Calculated properties

rhombohedral CdSe (R3m), using the CdS cell parameters by GW (G0W0@r2SCAN) -> calculated E$_{gap}$ 1.8 eV [experiment: unstrained CdSe (phase not stated): band gap = 1.74 eV (direct, approximate)]
rhombohedral La$_3$ScO$_6$ (R$\bar{3}$) by LDA -> calculated E$_{gap}$ 3.9 eV
tetragonal LaSbAs$_2$O$_8$ (I$\bar{4}$) by PBEsol0 -> calculated E$_{gap}$ 5.1 eV
rhombohedral PdB$_4$ (R$\bar{3}$m) by HSE06 -> calculated E$_{gap}$ 0.0 eV
tetragonal ThGeSe (I4/mmm) by HISS -> calculated E$_{gap}$ 0.0 eV
tetragonal TaIr$_2$Ga (I4/mmm) by vdW-DF -> calculated E$_{gap}$ 0.0 eV
tetragonal AgAuAl$_2$Se$_4$ (I$\bar{4}$) by HISS -> calculated E$_{gap}$ 2.2 eV
trigonal Al$_3$PAs$_2$ (P3m1), ε$_{biax}$ = +1.6% in the (0001) plane by r2SCAN -> calculated E$_{gap}$ 1.7 eV
cubic Sc$_2$NiZn (Fm$\bar{3}$m) by optB88-vdW -> calculated E$_{gap}$ 0.0 eV
orthorhombic PNO (I2$_1$2$_1$2$_1$) by r2SCAN0 -> calculated E$_{gap}$ 7.9 eV
cubic ordered Ga$_{0.75}$Al$_{0.25}$N (P$\bar{4}$3m) by DD-RSH-CAM -> calculated E$_{gap}$ 4.1 eV [experiment: Ga0.75Al0.25N (alloy): optical gap = 4.2 eV (film, nanostructure, 10 K, approximate absorption edge, waveguide layer in GaN quantum dot heterostructure, photoluminescence excitation)]
orthorhombic BaO$_3$ (Aea2), pressure: 2.5 GPa by HSE06 -> calculated E$_{gap}$ 4.6 eV
hexagonal FeB (P$\bar{6}$m2), ε$_{biax}$ = +1.5% in the (11$\bar{2}$0) plane by HSE06 -> calculated E$_{gap}$ 0.0 eV [experiment: unstrained FeB (Pnma): band gap = 0 eV (a metal, no gap)]
monoclinic ordered Cs$_{0.5}$Rb$_{0.5}$TlHgS$_2$ (P2) by HSE06 -> calculated E$_{gap}$ 2.5 eV
MgH2 (Pnma) by DD-PBE0 -> calculated E$_{gap}$ 2.9 eV
orthorhombic VRuO$_4$ (Cmmm), using the TaRuO$_4$ cell parameters by HSE06 -> calculated E$_{gap}$ 0.0 eV